## Zr₃TaSe₇Te (Cm, no. 8), free-standing 2D crystal, 1-layer-thick film
MS-B86bl results
theoretical bandgap: 0.00 eV

## Pt5SSe5Te4 (P3m1)
DFT (LDA) results
near-Fermi-level density of states (DOS, window half-width ≈ 0.4 eV): 0.343 states/eV per atom

## α-OsP4 (P21/c), Mn substituting for Os, 1 in 6
DFT-PBEsol results
theoretical HOMO-LUMO energy gap ΔEHL: 0.000 eV

## Ni2AuSe3 (P-3m1), Ag substituting for Au, 1 in 6
DFT-PBEsol results
ΔE_sub: -0.06 eV

## ZrS₂ (P6₃mc, no. 186)
r2SCAN+D3(BJ) results
lattice constant a: 3.676 Å
cell length c: 11.80 Å

## Sc₄HfAl₂ (R3̄m, no. 166), (101̄1) surface plane, thickness t = 8.2 Å
r2SCAN+SOC results
near-Fermi-level density of states (DOS, window half-width ≈ 0.2 eV): 1.380 states/eV per atom

## TiSn₃S₆Te₂ (P3m1, no. 156), neutral native tellurium interstitial, 36-atom supercell, elemental reference states
rVV10 results
remark: doubtful: the cells may differ in a second way, such as a distortion that only some of them made, so their differences needn't come from the stated change
defect formation enthalpy ΔHf: 1.64 eV

## Y₆Ag₄AlGa (C2/m, no. 12)
PET-OMAD-S (machine-learned potential) results
polycrystalline transverse sound velocity: 2.077 km s⁻¹
Debye temperature from elastic wave velocities: 244.0 K

## AlB2-type YB₂, (101̄1) surface plane, thickness t = 6.8 Å
r2SCAN+D3(BJ) results
near-Fermi-level density of states (DOS, window half-width ≈ 0.2 eV): 0.389 states/eV per atom

## Ag₇Cu₃ (Amm2, no. 38), (010) surface plane, thickness t = 6.0 Å
DFT-r2SCAN results
remark: doubtful
near-Fermi-level density of states (DOS, window half-width ≈ 0.2 eV): 0.329 states/eV per atom

## Mg4HgSeTe4 (I-4)
TASK results
CBM effective mass: 1.42 m₀

## Ga₃Al₃N₄As₂ (P3m1, no. 156), neutral gallium monovacancy (next to 4 N), 36-atom supercell, elemental reference states
DFT-r2SCAN results
defect formation enthalpy ΔHf: 0.92 eV